Computed values

In$_{2}$BAs$_{3}$(100) slab [Imm2], t$_{film}$ = 9.8 Å by PBEsol => ionization energy 4.8 eV